Relaxed structures from a DFT study of randomly placed Ta atoms on Ti sites in TiSi2 (Fddd); 2.9 per 100 lattice sites, or 9% of the Ti sites

They can include metastable forms, forms that only their symmetry keeps from distorting, and reference structures, such as a clean host or a free molecule. Many lattices were held, and may come from another functional. Learned potentials proposed many of the starting structures, and made any amorphous part.

A periodic cell (140 Si, 6 Ta and 64 Ti atoms), relaxed in PBEsol with the lattice free:
210
Lattice="-4.7635 -12.2682 4.253 4.7689 4.0936 12.777 -11.9168 8.1837 4.258" pbc="T T T"
Si -1.169 -3.389 2.129
Ta -3.571 -2.04 2.124
Si -1.172 -0.695 2.129
Si -3.574 0.73 2.13
Si -7.171 -1.313 4.235
Si -4.785 -10.923 4.253
Ti -4.762 -8.178 4.251
Si -2.382 -6.831 4.256
Si -4.764 -5.435 4.255
Ti -7.146 -4.092 4.258
Ti -2.38 -4.088 4.252
Si -4.765 -2.813 4.256
Si -2.357 -1.31 4.277
Ti -4.766 -0.008 4.257
Ti 0 0 4.264
Si -7.15 1.343 4.255
Si -2.382 1.342 4.26
Si -9.531 2.744 4.254
Si -4.765 2.754 4.258
Ti -7.151 4.09 4.255
Si -9.535 5.41 4.255
Ti -5.96 -10.217 6.382
Si -8.339 -8.874 6.384
Si -3.575 -8.882 6.389
Si -10.721 -7.479 6.381
Si -5.956 -7.481 6.383
Ti -8.34 -6.132 6.385
Ti -3.575 -6.139 6.386
Si -10.725 -4.815 6.382
Si -5.953 -4.82 6.386
Si -1.18 -4.798 6.381
Si -8.339 -3.396 6.384
Si -3.549 -3.384 6.387
Ta -10.723 -2.037 6.384
Ta -5.955 -2.038 6.391
Ti -1.183 -2.042 6.391
Si -13.127 -0.691 6.381
Si -8.338 -0.684 6.383
Si -3.556 -0.693 6.388
Si -10.727 0.734 6.381
Si -5.949 0.736 6.385
Si -1.184 0.719 6.39
Ti -13.107 2.049 6.389
Ti 1.194 2.048 6.388
Ti -8.34 2.051 6.388
Ti -3.575 2.051 6.388
Si -10.718 3.395 6.385
Si -5.956 3.399 6.385
Si -1.197 3.384 6.391
Si -8.338 4.797 6.388
Si -3.572 4.801 6.39
Ti -10.719 6.143 6.384
Ti -5.955 6.135 6.391
Si -8.321 7.445 6.411
Si -4.766 -9.514 8.513
Ti -7.146 -8.178 8.513
Ti -2.382 -8.171 8.517
Si -9.525 -6.845 8.514
Si -4.768 -6.837 8.515
Si -11.896 -5.439 8.514
Si -7.148 -5.429 8.518
Si -2.409 -5.391 8.495
Ta -14.303 -4.09 8.512
Ti -9.534 -4.088 8.508
Ti -4.771 -4.078 8.509
Ti 0 -4.09 8.515
Si -11.918 -2.773 8.536
Si -7.17 -2.779 8.539
Si -2.379 -2.742 8.518
Si -14.299 -1.318 8.515
Si -9.5 -1.305 8.533
Si -4.739 -1.307 8.538
Si 0.003 -1.333 8.518
Ti -11.914 0.002 8.507
Ti -7.138 -0.001 8.507
Ti -2.377 0.005 8.517
Si -9.533 1.346 8.516
Si -4.761 1.347 8.519
Si 0.002 1.343 8.517
Si -11.912 2.76 8.515
Si -7.145 2.757 8.514
Si -2.383 2.754 8.518
Si 2.382 2.75 8.52
Ti -9.532 4.092 8.515
Ti -4.766 4.09 8.517
Ti -0.003 4.09 8.521
Si -11.912 5.433 8.517
Si -7.148 5.428 8.517
Si -2.384 5.431 8.519
Si -9.539 6.844 8.52
Si -3.593 -7.474 10.641
Ti -5.959 -6.132 10.647
Ta -1.191 -6.128 10.647
Si -8.341 -4.798 10.642
Si -3.595 -4.784 10.645
Si -10.715 -3.387 10.644
Si -5.954 -3.373 10.645
Si -1.186 -3.359 10.645
Ti -13.114 -2.045 10.642
Ti 1.194 -2.043 10.644
Si -10.751 -0.733 10.625
Si -5.956 -0.697 10.645
Si -1.188 -0.691 10.648
Si -13.112 0.712 10.637
Si -8.311 0.747 10.622
Si -3.571 0.716 10.645
Si 1.189 0.709 10.643
Ti -1.192 2.049 10.643
Ti -10.716 2.051 10.645
Ti -5.952 2.056 10.646
Si -8.336 3.394 10.64
Si -3.572 3.393 10.645
Si 1.196 3.386 10.647
Si -10.72 4.805 10.644
Si -5.954 4.801 10.646
Si -1.191 4.807 10.647
Ti -8.339 6.139 10.644
Ti -3.573 6.143 10.648
Si -10.725 7.479 10.649
Si -5.956 7.477 10.647
Si -8.34 8.881 10.648
Si -15.509 -3.342 10.661
Ti -8.343 -2.034 10.657
Ti -3.569 -2.041 10.652
Si -11.913 1.325 12.75
Si -2.407 -6.866 12.793
Si -9.53 -5.437 12.771
Si -4.766 -5.428 12.774
Si 0.026 -5.391 12.796
Ti -11.91 -4.083 12.775
Ti -7.147 -4.086 12.769
Ti -2.378 -4.09 12.768
Si -14.298 -2.753 12.773
Si -9.528 -2.767 12.777
Si -4.756 -2.753 12.777
Si 0.004 -2.744 12.775
Si -11.934 -1.344 12.771
Si -7.122 -1.343 12.774
Si -2.377 -1.332 12.774
Ta -9.526 0.001 12.769
Ti -4.758 0.005 12.773
Ti 0.006 0.008 12.779
Si -2.383 1.344 12.77
Si 2.406 1.307 12.754
Si -7.125 1.352 12.772
Si -9.528 2.776 12.769
Si -4.758 2.762 12.77
Si -0.022 2.784 12.753
Ti -7.149 4.095 12.774
Ti -2.385 4.097 12.776
Ti 2.378 4.087 12.779
Si -9.531 5.445 12.772
Si -4.766 5.433 12.774
Si -0.001 5.435 12.776
Si -7.147 6.846 12.773
Si -2.382 6.844 12.777
Ti -9.531 8.188 12.776
Ti -4.765 8.181 12.774
Si -7.15 9.518 12.773
Si -1.187 -7.468 14.902
Ti -3.573 -6.125 14.905
Si -5.956 -4.789 14.902
Si -1.195 -4.793 14.903
Si -8.335 -3.38 14.904
Si -3.569 -3.377 14.9
Si 1.193 -3.381 14.901
Ti -10.721 -2.033 14.9
Ti -5.951 -2.045 14.902
Ti -1.187 -2.04 14.903
Si -13.11 -0.715 14.902
Si -8.308 -0.733 14.92
Si -3.574 -0.71 14.904
Si 1.197 -0.72 14.903
Si -10.724 0.734 14.919
Si -5.956 0.712 14.9
Si -1.212 0.706 14.9
Ti -8.339 2.045 14.895
Ti -3.575 2.051 14.896
Si -10.704 3.402 14.902
Si -5.95 3.391 14.9
Si -1.203 3.398 14.902
Si -8.334 4.812 14.9
Si -3.579 4.812 14.903
Ti -5.955 6.147 14.902
Ti -1.189 6.143 14.907
Si -8.337 7.481 14.901
Si -3.574 7.479 14.902
Si -5.957 8.89 14.899
Ti -8.342 10.229 14.9
Si -2.385 -5.419 17.033
Ti -4.763 -4.086 17.029
Si -7.144 -2.752 17.032
Si -2.379 -2.747 17.03
Si -9.529 -1.334 17.029
Si -4.76 -1.339 17.027
Ti -11.92 0.011 17.026
Ti -7.14 0.011 17.033
Si -4.74 1.315 17.011
Si -9.529 1.353 17.03
Si -7.168 2.792 17.007
Ti -9.53 4.109 17.029
Ti -4.767 4.093 17.035
Si -7.148 5.44 17.03
Si -9.527 6.844 17.029
Ti -7.143 8.181 17.032
Si -7.168 10.926 17.033
Si -10.749 -0.732 19.138
Si -8.335 0.735 19.139
Ti -8.34 -2.033 19.16
Ti -10.72 2.047 19.167

A periodic cell (140 Si, 6 Ta and 64 Ti atoms), relaxed in PBEsol with the lattice free:
210
Lattice="-11.9046 -4.0851 -0.007 2.391 -12.2702 8.5165 -2.3756 8.1767 12.7654" pbc="T T T"
Ti -10.71 -6.129 2.128
Si -8.331 -4.786 2.119
Si -10.71 -3.376 2.12
Si -5.951 -3.376 2.123
Si -1.168 -3.353 2.103
Ti -8.331 -2.041 2.124
Ti -3.567 -2.047 2.129
Si -5.949 -0.703 2.121
Si -1.188 -0.7 2.125
Ta -9.513 -8.18 4.248
Ti -11.901 -4.086 4.247
Si -11.899 -1.336 4.248
Si -2.38 -6.866 4.257
Si -7.12 -6.837 4.257
Si -9.516 -5.396 4.252
Si -4.775 -5.428 4.257
Si 0.008 -5.447 4.257
Ti -7.143 -4.087 4.253
Ta -2.381 -4.088 4.253
Si -9.521 -2.738 4.251
Si -4.781 -2.742 4.252
Si 0 -2.737 4.256
Si -7.144 -1.33 4.252
Si -2.384 -1.314 4.257
Ti -4.759 0.001 4.251
Si -2.381 1.344 4.252
Si -8.323 -11.563 6.386
Ti -10.704 -10.216 6.38
Ti -5.945 -10.222 6.388
Ti -1.18 -10.224 6.391
Si -8.3 -8.91 6.4
Si -3.568 -8.886 6.387
Si 1.201 -8.889 6.388
Si -5.942 -7.47 6.384
Si -1.182 -7.477 6.389
Si -10.705 -7.407 6.382
Ti -8.327 -6.13 6.374
Ti -3.566 -6.129 6.379
Si -1.184 -4.856 6.388
Si -10.707 -4.784 6.377
Si -5.947 -4.792 6.382
Si -8.326 -3.377 6.38
Si -3.592 -3.351 6.401
Ti -10.714 -2.038 6.381
Ti -5.952 -2.038 6.381
Ti -1.189 -2.047 6.384
Si -8.324 -0.703 6.374
Si -3.57 -0.7 6.383
Si -10.691 0.74 6.354
Si -5.95 0.711 6.377
Si -1.189 0.708 6.379
Ti -3.573 2.043 6.379
Si -1.212 3.353 6.36
Si -9.513 -15.02 8.511
Si -7.135 -13.606 8.514
Si -2.372 -13.606 8.516
Ti -9.514 -12.27 8.511
Ti -4.75 -12.27 8.512
Ti 0.011 -12.269 8.514
Si -7.126 -10.939 8.514
Si -2.371 -10.934 8.515
Si -9.499 -9.524 8.511
Si -4.754 -9.516 8.516
Si 0.009 -9.53 8.519
Ti -7.128 -8.176 8.515
Ti -2.371 -8.183 8.516
Si 0.012 -6.869 8.516
Si -9.488 -6.833 8.512
Si -4.756 -6.849 8.509
Si -11.902 -5.411 8.508
Si -7.133 -5.42 8.509
Si -2.401 -5.437 8.517
Ti -9.518 -4.086 8.509
Ti -4.759 -4.092 8.515
Ta 0.009 -4.092 8.524
Si -11.901 -2.76 8.504
Si -7.132 -2.756 8.509
Si -2.39 -2.746 8.512
Si -9.498 -1.347 8.503
Si -4.763 -1.331 8.51
Ta -11.9 0.004 8.507
Ti -7.132 -0.004 8.508
Ti -2.374 -0.001 8.513
Si -9.476 1.318 8.487
Si -4.764 1.333 8.507
Si -2.401 2.742 8.511
Si -7.133 2.755 8.505
Ti -4.762 4.089 8.509
Si -8.319 -12.974 10.635
Si -5.937 -11.559 10.64
Si -1.18 -11.56 10.639
Ti -8.32 -10.226 10.639
Ti -3.56 -10.223 10.639
Ti 1.203 -10.225 10.645
Si -5.939 -8.886 10.637
Si -1.179 -8.887 10.641
Si -8.319 -7.472 10.642
Si -3.562 -7.473 10.64
Si 1.203 -7.479 10.644
Ti -10.709 -6.135 10.629
Ti -5.944 -6.135 10.635
Ti -1.178 -6.131 10.635
Si -8.323 -4.795 10.637
Si -3.564 -4.797 10.64
Si -10.708 -3.392 10.637
Si -5.948 -3.382 10.638
Ti -8.329 -2.048 10.634
Ti -3.566 -2.039 10.635
Si -10.683 -0.75 10.65
Si -5.937 -0.71 10.635
Si -1.185 -0.705 10.642
Si -13.135 0.733 10.648
Si -8.306 0.703 10.635
Si -3.569 0.708 10.639
Ta -10.713 2.045 10.631
Ti -5.945 2.049 10.635
Ti -1.184 2.048 10.634
Si -8.306 3.393 10.631
Si -3.573 3.379 10.636
Si -5.944 4.806 10.634
Ti -3.574 6.137 10.64
Si -10.678 -8.913 10.659
Si -1.207 -3.355 10.664
Si -4.729 -2.784 12.747
Si -7.159 -1.312 12.744
Ti -7.128 -12.27 12.763
Si -9.515 -10.933 12.762
Si -4.748 -10.93 12.766
Si -7.13 -9.514 12.764
Si -2.372 -9.517 12.769
Ti -9.51 -8.175 12.769
Ti -4.75 -8.178 12.767
Ti 0.01 -8.181 12.768
Si -7.131 -6.842 12.766
Si -2.371 -6.845 12.765
Si -9.517 -5.427 12.762
Si -4.755 -5.433 12.766
Si 0.005 -5.431 12.773
Ti -11.897 -4.091 12.764
Ti -7.132 -4.087 12.77
Ti -2.37 -4.098 12.771
Si -9.517 -2.758 12.765
Si 0.013 -2.758 12.77
Si -11.898 -1.344 12.762
Si -2.374 -1.34 12.768
Ti -9.518 0.007 12.758
Ti -4.757 -0.008 12.77
Si -11.923 1.309 12.779
Si -7.135 1.339 12.762
Si -2.377 1.329 12.764
Si -4.754 2.749 12.764
Si -9.493 2.785 12.782
Ti -11.896 4.088 12.757
Ti -7.137 4.094 12.76
Ti -2.379 4.08 12.764
Si -9.518 5.432 12.761
Si -4.762 5.425 12.762
Si -2.379 6.843 12.771
Ti -10.702 -10.23 14.89
Ti -5.936 -10.217 14.889
Si -8.314 -8.881 14.888
Si -3.556 -8.886 14.893
Si -10.704 -7.468 14.891
Si -5.94 -7.48 14.896
Si -1.183 -7.475 14.893
Ti -8.322 -6.134 14.888
Ti -3.561 -6.135 14.895
Si -10.708 -4.802 14.888
Si -5.94 -4.816 14.891
Si -1.175 -4.804 14.895
Si -8.344 -3.39 14.89
Si -3.542 -3.392 14.896
Ti -10.713 -2.04 14.893
Ta -5.946 -2.046 14.892
Ti -1.178 -2.047 14.894
Si -13.108 -0.736 14.865
Si -8.341 -0.7 14.888
Si -3.541 -0.702 14.892
Si -10.681 0.743 14.87
Si -5.946 0.721 14.89
Si -1.177 0.703 14.894
Ti -8.323 2.043 14.892
Ti -3.569 2.045 14.895
Si -5.967 3.364 14.869
Si -9.536 -9.471 17.001
Ti -7.134 -8.183 17.028
Si -9.513 -6.83 17.018
Si -4.749 -6.844 17.022
Si -0.011 -6.836 17.023
Si -11.897 -5.439 17.021
Si -7.133 -5.432 17.023
Si -2.376 -5.426 17.027
Ti -9.516 -4.096 17.019
Ti -4.753 -4.088 17.019
Ti 0.009 -4.091 17.024
Si -11.888 -2.779 17.021
Si -7.15 -2.788 17.043
Si -2.368 -2.756 17.025
Si -9.495 -1.35 17.02
Si -4.729 -1.324 17.044
Ti -7.126 -0.007 17.019
Ti -2.367 -0.004 17.025
Si -10.72 -8.874 19.15
Si -8.32 -4.789 19.148
Si -8.319 -7.452 19.151
Ti -10.7 -6.134 19.15
Ti -5.94 -6.136 19.15
Si -3.558 -4.798 19.15
Si -5.932 -3.383 19.153
Si -1.181 -3.381 19.154

A periodic cell (140 Si, 6 Ta and 64 Ti atoms), relaxed in PBEsol with the lattice free:
210
Lattice="-11.906 -0.003 -4.2519 -2.3873 -12.2787 8.5127 -2.3841 8.1859 12.77" pbc="T T T"
Ti -10.718 -2.049 -2.126
Si -8.334 -0.71 -2.125
Si -10.716 0.701 -2.126
Si -11.883 -5.403 0.027
Ti -9.524 -4.087 0.004
Si -11.906 -2.754 0.008
Si -7.144 -2.755 0.002
Si -9.527 -1.351 0.003
Si -4.766 -1.344 0.003
Ti -11.907 -0.002 0.007
Ti -7.146 -0.002 0.002
Ti -2.382 -0.001 0
Si -9.525 1.314 0.003
Si -13.097 -7.48 2.134
Ti -10.715 -6.148 2.142
Si -13.104 -4.798 2.133
Si -8.335 -4.793 2.13
Si -10.716 -3.381 2.131
Si -5.961 -3.381 2.13
Ti -3.573 -2.051 2.133
Ti -13.101 -2.048 2.135
Ti -8.335 -2.048 2.131
Si -10.717 -0.706 2.131
Si -5.955 -0.707 2.131
Si -1.191 -0.697 2.129
Si -13.098 0.707 2.134
Si -8.335 0.703 2.132
Si -3.573 0.695 2.13
Ti -10.715 2.048 2.128
Ti -5.951 2.039 2.129
Si -13.1 3.385 2.133
Si -11.925 -9.538 4.258
Ta -9.526 -8.19 4.255
Si -11.933 -6.842 4.26
Si -7.127 -6.841 4.26
Si -9.527 -5.411 4.258
Si -4.765 -5.427 4.261
Ti -11.909 -4.092 4.255
Ti -7.147 -4.092 4.263
Ti -2.38 -4.096 4.255
Si -4.766 -2.754 4.261
Si -9.527 -2.744 4.259
Si -11.908 -1.34 4.256
Si -7.148 -1.342 4.259
Si -2.384 -1.341 4.259
Ti -9.527 -0.002 4.26
Ti -4.766 0 4.259
Si -11.908 1.334 4.257
Si -7.145 1.333 4.259
Si -2.388 1.331 4.258
Si -9.535 2.748 4.263
Si -4.768 2.746 4.262
Ti -11.912 4.089 4.265
Ti -7.147 4.091 4.265
Si -8.339 -11.575 6.388
Ti -10.721 -10.226 6.388
Ti -5.959 -10.238 6.391
Si -13.122 -8.927 6.37
Si -8.313 -8.921 6.408
Si -3.583 -8.9 6.389
Si -5.96 -7.479 6.385
Si -10.721 -7.416 6.387
Ti -13.1 -6.143 6.393
Ti -8.34 -6.144 6.379
Ti -3.576 -6.134 6.387
Si -10.719 -4.791 6.387
Si -5.952 -4.799 6.387
Si -13.096 -3.381 6.385
Si -8.341 -3.381 6.385
Si -3.575 -3.382 6.386
Ti -10.72 -2.05 6.386
Ti -5.957 -2.047 6.387
Si -13.093 -0.707 6.381
Si -8.338 -0.705 6.385
Si -3.573 -0.708 6.383
Si -10.718 0.708 6.385
Si -5.957 0.706 6.384
Ti -13.095 2.05 6.382
Ti -8.337 2.044 6.387
Ti -3.574 2.041 6.389
Si -10.717 3.387 6.387
Si -5.957 3.381 6.39
Si -13.099 4.802 6.391
Si -8.336 4.799 6.39
Ti -10.72 6.137 6.388
Si -7.144 -10.952 8.515
Si -2.392 -10.949 8.514
Si -14.317 -9.538 8.52
Si -9.517 -9.537 8.516
Si -4.771 -9.533 8.514
Ta -11.915 -8.19 8.521
Ti -7.142 -8.179 8.523
Ti -2.388 -8.187 8.505
Si -4.744 -6.879 8.493
Si -14.31 -6.841 8.52
Si -9.508 -6.839 8.517
Si -11.913 -5.412 8.516
Si -7.169 -5.4 8.493
Si -2.388 -5.429 8.513
Ti -14.287 -4.093 8.513
Ti -9.532 -4.088 8.517
Ti -4.769 -4.099 8.516
Si -7.153 -2.756 8.509
Si -2.384 -2.757 8.511
Si -11.904 -2.749 8.518
Si -14.267 -1.356 8.51
Si -9.53 -1.341 8.513
Si -4.76 -1.342 8.507
Ti -11.905 -0.004 8.514
Ti -7.15 0 8.509
Ti -2.382 -0.002 8.508
Si -14.247 1.315 8.496
Si -9.531 1.336 8.512
Si -4.772 1.338 8.509
Si -11.903 2.753 8.514
Si -7.149 2.751 8.517
Si -2.384 2.754 8.511
Ti -14.294 4.085 8.524
Ti -9.529 4.091 8.516
Ti -4.766 4.095 8.513
Si -11.909 5.427 8.516
Si -7.148 5.426 8.515
Si -2.382 5.43 8.518
Si -14.291 6.841 8.516
Si -9.53 6.833 8.518
Ti -3.582 -10.238 10.642
Si -5.96 -8.914 10.644
Si -8.359 -7.489 10.646
Si -3.56 -7.489 10.64
Ti -10.728 -6.148 10.64
Ta -5.962 -6.144 10.641
Si -13.099 -4.802 10.648
Si -8.362 -4.794 10.647
Si -3.556 -4.794 10.638
Si -10.728 -3.382 10.644
Si -5.964 -3.371 10.637
Ti -8.344 -2.055 10.64
Ti -3.579 -2.039 10.639
Si -10.714 -0.712 10.641
Si -5.978 -0.726 10.616
Si -13.074 0.701 10.646
Si -8.345 0.711 10.636
Si -3.554 0.741 10.615
Ti -10.716 2.043 10.646
Ti -5.956 2.037 10.641
Si -13.078 3.394 10.646
Si -8.337 3.387 10.641
Si -3.568 3.393 10.636
Si -10.713 4.805 10.645
Si -5.958 4.803 10.641
Ti -8.337 6.137 10.644
Ti -3.575 6.135 10.642
Si -5.957 7.476 10.644
Si -10.704 -8.928 10.668
Si -13.128 -7.451 10.669
Ti -13.099 -2.054 10.65
Si -7.194 -1.319 12.749
Si -4.791 2.8 12.747
Ti -4.775 -8.18 12.766
Si -11.91 -6.851 12.776
Si -7.175 -6.882 12.793
Si -14.297 -5.435 12.778
Si -9.538 -5.437 12.772
Si -4.751 -5.415 12.789
Ti -11.913 -4.093 12.774
Ti -7.145 -4.092 12.772
Si -14.29 -2.763 12.78
Si -9.54 -2.761 12.773
Si -4.743 -2.798 12.75
Si -11.907 -1.341 12.772
Ti -14.293 0.012 12.771
Ti -9.534 0.002 12.766
Ta -4.767 0 12.774
Si -11.911 1.34 12.775
Si -7.173 1.351 12.765
Si -9.534 2.761 12.772
Ti -7.15 4.097 12.769
Si -4.767 5.443 12.769
Si -5.957 -7.49 14.902
Ti -8.345 -6.14 14.903
Ti -3.582 -6.139 14.906
Si -15.487 -4.804 14.902
Si -10.731 -4.807 14.902
Si -5.967 -4.819 14.903
Si -13.104 -3.39 14.902
Si -8.363 -3.393 14.897
Si -3.556 -3.402 14.901
Ti -15.487 -2.058 14.908
Ti -10.729 -2.044 14.907
Ta -5.958 -2.043 14.896
Si -13.125 -0.739 14.879
Si -8.365 -0.7 14.901
Si -3.533 -0.744 14.917
Si -10.701 0.743 14.881
Si -6.002 0.748 14.917
Ta -3.579 2.042 14.895
Ti -8.341 2.052 14.902
Si -5.977 3.407 14.901
Si -3.575 4.823 14.899
Si -7.156 -5.441 17.032
Ti -14.297 -4.097 17.029
Ti -9.537 -4.099 17.028
Ti -4.773 -4.089 17.023
Si -11.914 -2.779 17.031
Si -7.171 -2.793 17.05
Si -9.516 -1.354 17.032
Ti -7.148 -0.012 17.029
Si -4.75 -1.317 17.052
Si -4.787 1.314 17.051
Si -5.957 -3.39 19.155
